DFT results

P-3m1 BaMg2As2(10-11) on Immm RbO(011), fit 2 was studied in r2SCAN+rVV10 with HSE06 band edges, where its VBM of BaMg2As2 relative to RbO equals 0.479 eV and its CBM of BaMg2As2 relative to RbO equals -1.45 eV.
HfNCl on SnS2 was studied in r2SCAN+rVV10 with HSE06 band edges (remark: this method failed a lab check: barrier for holes), where its VBM of SnS2 relative to HfNCl equals 0.0885 eV.
Ag(111) on BeAl2O4(100) (olivine structure) was studied in r2SCAN+rVV10 with HSE06 band edges, where its electron barrier height equals 5.40 eV.
Within r2SCAN+rVV10, skutterudite IrSb3(110) on cubic Si(110) is found to have a shortest interatomic distance across the interface of 2.28 Å.
monoclinic TiS3 in P2_1/m was studied in r2SCAN+rVV10, where its shear modulus equals 27 GPa and its Young's modulus E equals 68 GPa.
Within r2SCAN+rVV10, tetragonal BaSrTi2O6(100) [perovskite (110)] on tetragonal CuInS2(110) is found to have an interfacial work of separation of 0.800 J m-2, a shortest interatomic distance across the interface of 2.07 Å and an interface dipole of -1.25 eV.
Within r2SCAN+rVV10, orthorhombic BaSiN2(010) on cubic LaN(100) is found to have an interfacial work of separation of 0.604 J m-2 and a shortest interatomic distance across the interface of 2.91 Å.
a rhombohedral BiFeO3(11-20)/cubic Cu3VS4(110) junction was studied in r2SCAN+rVV10 with HSE06 band edges, where its VBM of BiFeO3 relative to Cu3VS4 equals -1.45 eV and its CBM of BiFeO3 relative to Cu3VS4 equals -0.0676 eV.
the a-HfSiO4–MoNb interface was studied in r2SCAN with HSE06 band edges (remark: a learned potential made the glass; doubtful), where its hole barrier height equals 4.76 eV.
fcc Cu(100) on scheelite CaWO4(101), coincidence cell 3 was studied in r2SCAN+rVV10, where its shortest interatomic distance across the interface equals 2.08 Å and its interface dipole equals 1.46 eV.
Within r2SCAN+rVV10 with HSE06 band edges, single-layer WSe2/Tl(10-10) (remark: this method failed a lab check: a barrier's change between two contacts, against spectra) is found to have an electron barrier height of 0.480 eV and a hole barrier height of 1.27 eV.
tetragonal Ni3W in I4/mmm was studied in DFT-r2SCAN, where its mean atomic volume equals 11.6 A^3/atom.
Within r2SCAN+rVV10 with HSE06 band edges, a tetragonal TlSe(100)/cubic GaAs(111)B junction is found to have a VBM of TlSe relative to GaAs of -0.279 eV and a CBM of TlSe relative to GaAs of -1.06 eV.
Within r2SCAN+rVV10, cubic AgBr(111) on cubic GaAs(111)A, coincidence cell 4 is found to have a shortest interatomic distance across the interface of 2.39 Å.
orthorhombic Ag3Sn(100) on monoclinic Cu2SiSe3(010) was studied in r2SCAN+rVV10 (remark: this method failed a lab check: work of separation), where its interfacial work of separation equals 0.937 J m-2.
Within r2SCAN+rVV10 with HSE06 band edges, a rhombohedral CaCO3(10-14)/trigonal SnS2(0001) junction is found to have a VBM of CaCO3 relative to SnS2 of 0.157 eV and a CBM of CaCO3 relative to SnS2 of 5.01 eV.